First-principles data

BiSbTe3, silicon incorporated on the bismuth sublattice in a sheet, x_Si = 12.5% / DFT-HSE06 / calculated largest energy gap near the Fermi level 0.457 eV / calculated energy of the lowest unoccupied state relative to the highest occupied state 0.394 eV / total magnetic moment per cell 1 μB / maximum local spin moment 0.155 μB